Compound & Symmetry & Case & Theory & Remark & Result \\
\hline
AlN & - & Si–Hf complex (Si$_\text{Al}$–Hf$_\text{Al}$), charge +1, spin 1/2, about C1 symmetry, nucleus: Al with 4 N at 1.86 to 1.89 Å, 3.18 Å from the atom with the most spin & r2SCAN on HSE06 geometries & sensitive to the k-mesh; the isotropic part lacks core polarization & a$_{iso}$(²⁷Al) 38.5 MHz; ²⁷Al dipolar hyperfine coupling b (A$_∥$ = a$_{iso}$ + 2b) 2.25 MHz \\
(OH + H)/Si(100)-(2×1) with one pair on every dimer and all pairs oriented alike along the row & - & band of the Si-O stretch of O bonded to Mo and Si (mixed with the Mo-O stretch of O bonded to Mo and Si; one mode per cell) at the reacting site before the step O-H* + O-MoO2Cl* → (O)2MoO2* + HCl (earlier: MoO2Cl2 binds at O-H and loses Cl as HCl), A$_{cell}$ = 1.2 nm² & r2SCAN+rVV10 & - & bond length averaged over the stretching bonds 1.696 angstrom; longitudinal Cartesian force constant between the bonded atoms 15.5 eV/Å²; participation of the named motion in the band 50 % \\
P_i in amorphous Ru$_{50}$Zr$_{50}$ & - & geometry-optimized from the largest cavities, site average & PBEsol on r2SCAN geometries & not checked against measurements; a learned potential made the glass & insertion energy relative to bulk P -2.05 eV; solution energy at the transition state of the lowest-barrier hop (bulk P reference) -1.30 eV \\
NH-terminated TiN(111) (1 ML of NH on the sites of the next N layer) & - & surface Ti atom (bonded to 3 N, and to O and C of the adsorbate; 0.8 Å above the adsorbate-free surface's top heavy atom) beside intact adsorbed hexafluoroacetylacetone (enol), 1.08 nm⁻² coverage & PBEsol ΔSCF on r2SCAN+rVV10 geometries & its lab check passed, but had no case like this; an idealized termination; a bond of the surface opens & Ti 2p3/2 core-level shift with respect to the substrate line 0.42 eV \\
gaseous Mo(CO)5(NMe3) & - & name: pentacarbonyl(trimethylamine)molybdenum & G0W0@ωB97X-D3(BJ)//ωB97X-D3(BJ) & not checked against measurements & negative of the energy of occupied level 1 relative to vacuum, counted from the highest, degenerate levels grouped 7.4 eV; negative of the energy of occupied level 2 relative to vacuum, counted from the highest, degenerate levels grouped 7.8 eV; negative of the energy of occupied level 3 relative to vacuum, counted from the highest, degenerate levels grouped 10.8 eV; negative of the energy of occupied level 4 relative to vacuum, counted from the highest, degenerate levels grouped 13.4 eV; negative of the energy of occupied level 5 relative to vacuum, counted from the highest, degenerate levels grouped 13.7 eV; negative of the energy of occupied level 6 relative to vacuum, counted from the highest, degenerate levels grouped 13.8 eV \\
clean monoclinic HfO$_2$(-111) surface & - & C atom (in C6H4N3; bonded to N and 2 C; one of 2 alike) of reacted benzotriazole (split into C6H4N3 (on Hf) and H (on O)), 0.76 nm⁻² coverage & HSE06 ΔSCF on r2SCAN+rVV10 geometries & its lab check passed, but had no case like this; other products may be lower & C 1s core-level binding energy (CLBE, from the surface's pre-adsorption vacuum level, aligned to one measured peak) 290.31 eV \\
amorphous InGaZnO_x (In/Ga/Zn molar ratio 1/3/2) & - & O atom (bonded to 2 In and 2 Ga; 3.35 Å from the defect) at an O vacancy (charge +2; the missing O was bonded to 2 Ga and 1 Zn; nearest metals Ga at 1.9 Å, Zn at 2.1 Å, Ga at 2.6 Å, Ga at 3.2 Å and Zn at 3.3 Å) & r2SCAN & not checked against measurements; a learned potential made the glass; without the cell's charged background, about 0.2 eV higher per unit of positive charge; with the core hole its sign may differ & initial-state ΔBE(O 1s) vs. the O mean in the defect-free film 0.02 eV; initial-state ΔBE(O 1s) vs. the same atom without the defect -0.38 eV \\
rhombohedral InGaZnO$_4$ (R3m) with La substituting for 11.1% of the Ga (1.4×10²¹ dopants per cm³) & - & crystalline, separate Ga and Zn layers, periodic dopants (q = 0), undoped r2SCAN cell, w/o SOC & TASK on r2SCAN geometries & the same calculation in HSE06 missed its lab check & theoretical E$_g$(doped) − E$_g$(undoped), taken between host-like band edges 0.126 eV \\
Cl-precovered Mo(321) (7.2 Cl per nm²) with adsorbed Al(CH$_3$)$_3$ & - & lateral cell area: 1.11 nm² & RPBE//rev-vdW-DF2 & the same calculation in rev-vdW-DF2 missed its lab check on clean surfaces; an adsorbed state may be short-lived & adsorption energy E$_{ads}$ (negative = bound) 1.44 eV; change in adsorbate binding energy from the clean surface (positive = weakened, negative = strengthened) 2.73 eV \\
clean Co(0001) surface & - & surface Co atom (bonded to H and 9 Co, and to Si of the adsorbate; 0.1 Å above the adsorbate-free surface's top heavy atom; one of 4 alike) beside intact adsorbed Si2H6, 1.19 nm⁻² coverage & r2SCAN+rVV10 & partly dissociated, with a bond stretched by over 18%; at best metastable, as a reacted form is lower & Co–H bond length 1.60 angstrom; minimum Co–Co bond length 2.39 angstrom; longest Co–Co bond length 2.60 angstrom; Co(surface)-Si(adsorbate) bond distance 2.24 angstrom \\
cyclo[CH$_2$CH$_2$CH$_2$CH$_2$CH$_2$CH] adsorbate on the Si/Ti-terminated (131) surface of C54-phase TiSi$_2$ (axis setting a < b < c) & - & - & RPBE//rev-vdW-DF2 & the same calculation in rev-vdW-DF2 missed its lab check & ΔE$_{form}$ (ref. CH$_4$(g) and H$_2$(g)) 5.33 eV \\
adsorbate-free CuO(111) & - & reaction Cu* + 2 HCl(g) + 2 PMe3(g) → Cu vacancy holding 2 H + CuCl2(PMe3)2(g) at a top Cu atom (originally bonded to 3 O), A = 1.39 nm² per surface cell & rev-vdW-DF2//r2SCAN+rVV10 & not checked against measurements; another spin state is close in energy; its electronic state is in doubt; r2SCAN+rVV10 distorts this crystal's cell & energy change of the overall reaction per etched atom -2.93 eV \\
the gas-phase ligand exchange SiH2F2 + SiH4 → SiH3F + SiH3F & - & - & ωB97M-V//ωB97X-D3(BJ) & not checked against measurements & activation enthalpy at 298 K relative to the separated reactants on the singlet surface 161.9 kJ/mol \\
fifth transition state in the aqueous cleavage of the Si-N bond of Si(NH2)2-NH in the ring Si(NH2)2NH(SiH2NH)3 (a cluster model of silicon nitride) by water (helped by H3PO4) & - & 3 further explicit waters, etchant at 1 mol/L, associative path; at this point: Si-O breaks & ωB97M-V/SMD//B3LYP-D4 & - & Wiberg bond index (WBI) for the Si-N bond to the departing group 0.70; IAO atomic charge at the Si centre 1.73 e; IAO partial charge of the leaving nitrogen atom -1.17 e \\
amorphous In-Ga oxide (In:Ga = 2:1) & - & O atom (neighbours Ga at 1.84 Å (which has 5 O), In at 2.10 Å (5 O), In at 2.52 Å (7 O), In at 2.57 Å (6 O)), defect-free, quenched sample 4, 1 eV broadening, energy scale calibrated to ZnO's measured peak & r2SCAN with a full core hole & such values missed their lab check; a learned potential made the glass & photon energy at which the O K-edge absorption cross section first reaches 0.25 Mb 531.42 eV; center of gravity of the O K-edge absorption from 528 to 548 eV 538.48 eV; location of the 1st of 3 maxima in the O K-edge absorption cross-section 532.9 eV; energy of the 2nd of 3 maxima in the oxygen K-edge X-ray absorption spectrum 537.5 eV; O K-edge photoabsorption peak location (no. 3 of 3) 541.6 eV \\
single Mg adatom at a densely packed step edge of V(110) & - & - & transition-state theory on r2SCAN+rVV10 with PBEsol's prefactor & this method missed its lab check on barriers; the search for paths was incomplete; a saddle lies slightly off the traced path; the program warned about an electronic state & interlayer mass-transport rate per path, hopping mechanism, downward, at 25 °C 2.1e-05 s⁻¹; interlayer mass-transport rate per path, hopping mechanism, downward, at 100 °C 0.057 s⁻¹; interlayer mass-transport rate per path, hopping mechanism, downward, at 250 °C 480 s⁻¹; interlayer mass-transport rate per path, hopping mechanism, downward, at 400 °C 71000 s⁻¹ \\
low-density a-InGaZnO$_4$ model with ρ = 5.53 g·cm⁻³ & - & O atom (bonded to 1 In, 1 Ga and 2 Zn; 3.02 Å from the defect) at an O vacancy with one H 2.2 Å away (charge -1; as H on metal; the missing O was bonded to 2 In and 1 Ga; the metals nearest to the vacant site are In at 1.4 Å, In at 1.9 Å, Ga at 2.9 Å, Zn at 3.0 Å and Ga at 3.1 Å) & r2SCAN & such values missed their lab check; a learned potential made the glass; it may ionize in a larger cell; metals trap two of the electrons, and in HSE06 such forms are almost never as stable as charge +1 & C_Q(¹⁷O) -3.45 MHz; EFG tensor asymmetry 0.89 \\
clean Si$_{0.5}$Ge$_{0.5}$(001)(2×1) & - & band of the umbrella of CH3 bonded to Si (one mode per cell) at the reacting site after the step SiH3CH3(g) → SiH2CH3* + H* (at the two atoms of one dimer (bare Si and bare Si)), A$_{cell}$ = 2.5 nm² & PBEsol & not checked against measurements; the product may have lower forms & infrared intensity per cell for polarization perpendicular to the surface 1.0 km/mol \\
aqueous conversion of [Ru(NO3)(OH)3(H2O)2] (octahedral, triplet, ligand bound by 1 O) to [Ru(NO3)(OH)3(H2O)2] (octahedral, singlet, ligand bound by 1 O) & - & ligand, in any protonation state: nitrate & PBE0-D3(BJ)/SMD//B3LYP-D4 with no outer waters & not checked against measurements & standard Gibbs free energy change at 25 °C 18.5 kJ/mol \\
SiH3N(CH3)2 adsorbed on Si-terminated NbSi2(10-12) precovered with 7.8 CH3 per nm² & - & 1.53 nm² cell & rev-vdW-DF2 & the surface itself rearranges; may include a further rebuilding of the surface & net adsorbate charge (Bader partitioning of the electron density) 0.01 e; change in work function due to adsorption -0.17 eV; maximum harmonic vibrational wavenumber of the adsorbate 3005 cm^-1 \\
amorphous Ga-Zn oxide (Ga:Zn = 1:2) & - & O atom (bonded to 4 Zn; 3.18 Å from the defect) at an O vacancy holding one H (charge +1; as H on metal; the missing O was bonded to 1 Ga and 2 Zn; nearest metals Ga at 1.8 Å, Zn at 1.9 Å, Zn at 2.6 Å, Zn at 3.4 Å and Ga at 3.4 Å) & r2SCAN & not checked against measurements; a learned potential made the glass; without the cell's charged background, about 0.2 eV higher per unit of positive charge; with the core hole its sign may differ & initial-state ΔBE(O 1s) vs. the O mean in the defect-free film -0.23 eV; initial-state ΔBE(O 1s) vs. the same atom without the defect 0.20 eV \\
Ag & Fm-3m & vacancy-trapped carbon, C in 6-fold Ag coordination & PBEsol on rescaled r2SCAN geometries & not checked against measurements; a site further from the vacancy may bind it more & interstitial C–vacancy binding energy without zero-point correction (positive = attractive) 0.01 eV; vacancy trap binding energy for the carbon interstitial (attraction positive, r2SCAN ZPVE included) 0.01 eV \\
monoclinic O$_2$Zr & - & Ga–Ga complex (Ga$_\text{Zr}$–Ga$_\text{Zr}$), charge -2, atom: Ga with 6 O at 1.94 to 2.32 Å, part of the defect & r2SCAN ΔSCF & such values missed their lab check, which had only other elements & Ga 2p core-level shift with respect to Ga_Zr in the -1 charge state -0.30 eV; Ga 2p BE shift due to initial-state effects, relative to the Ga-on-Zr defect at q = -1 -0.31 eV; final-state component of the Ga 2p CLS (vs. Ga_Zr with q = -1) 0.01 eV \\
Ru(0001) with a quarter monolayer of atomic oxygen adsorbed at hcp hollows in a (2×2) arrangement & - & Hf atom (bonded to 4 N, and to O of the surface) of intact adsorbed Hf(NEt2)4, 0.57 nm⁻² coverage & r2SCAN on r2SCAN+rVV10 geometries & - & Hf Bader charge (ground state) 2.42 e; Bader atomic charge q(Hf) in the core-hole final state, hole charge counted 2.40 e; Bader electrons gained by the adsorbate upon core-hole creation (overestimates the charge transfer) 0.66 \\
the aqueous half-reaction [WO2F2(H2O)2] + H⁺ + e⁻ ⇌ [WOF2(OH)(H2O)2] & - & - & r2SCAN-D4/SMD//B3LYP-D4 with 12 explicit outer waters & the method's mean absolute error on like measurements is 0.30 V & standard electrode potential vs SHE -0.84 V \\
monoclinic Ga$_2$O$_3$ & - & Hf–Be complex (Hf$_\text{Ga}$–Be$_\text{Ga}$), charge 0, on the Ga site with 6 O at 1.94 to 2.08 Å and the Ga site with 4 O at 1.84 to 1.87 Å, atom: Hf with 6 O at 1.97 to 2.25 Å, part of the defect & PBEsol ΔSCF on r2SCAN geometries & such values missed their lab check, which had only other elements; the frozen core may make Hf's shifts 10 to 20% too large & Hf 4f core-level shift with respect to Hf_Ga in the +1 charge state -0.45 eV \\
GeO$_2$ in the amorphous state & - & one He atom, at one cell's bottleneck, in a ring of 8 Ge and 8 O atoms, centred 1.98 Å from the nearest atom of the undisturbed glass, closest contact He to O 2.28 Å, at the transition state & r2SCAN+rVV10 & a learned potential made the glass & net Bader charge of the helium atom -0.02 e; max. atomic displ. (host atoms) 0.37 angstrom; deformation energy of the glass 0.12 eV \\
C on Si's site near the interface of SiO2 on 4H-SiC(11-20) & - & 2.3 Å into the 4H-SiC from interface 1, at a site bonded to 4 C & HISS & one site in one model; the same calculation in HSE06 missed its lab check & E$_t$ − E$_v$ (+1/0), 4H-SiC 0.00 eV \\
(101)-oriented alpha-cristobalite SiO$_2$ with 4.9 Q3 Si-OH surface sites per nm² & - & those unreacted O-H bonds that were held in place (3 per cell) around the step O-HfCl3* + O → O-HfOCl2* + Cl (earlier: HfCl4 binds at O-H and loses Cl as HCl), A$_{cell}$ = 1.6 nm² & finite-field PBEsol & not checked against measurements; each bond is taken as a local mode & ΣI_IR of their stretches (before the step, E ∥ surface normal) 153 km/mol \\
the reaction Al(CH3CH(CH2)CH3)F* → AlF* + CH3CH(CH2)CH3* on Al-terminated NiAl(100) & - & - & RPBE//rev-vdW-DF2 & this method puts whole depositions too far uphill & ΔE$_{rxn}$ (species adsorbed separately) -0.36 eV \\
calcium at the coincidence-lattice interface between the (001) faces of Mo and TiN & - & solute coverage 1 atom per 0.79 nm², 8:9 coincidence cell, 45° rotation, TiN strained -0.7% and -0.7% & PBEsol & not checked against measurements; an idealized interface, with no sites tried inside the TiN & lowest segregation energy, referenced to a substitutional site in bulk Mo (negative values favour segregation) -2.31 eV \\
amorphous HfO2 on monolayer MoS2 & - & O dangling bond (backed by three Hf) (charge -1; 1.5 Å into the amorphous HfO2 from the interface; nearest its centre are O at 0.0 Å, Hf at 2.1 Å and Hf at 2.2 Å) in a stack & PBEsol on HSE06+D3(BJ) geometries & atoms' shifts narrowly missed their lab check; one small model of the interface & change in initial-state O 1s binding energy caused by the defect at one atom 3.8 Å from its centre -0.13 eV; change in initial-state O 1s binding energy caused by the defect at one atom 3.9 Å from its centre -0.22 eV \\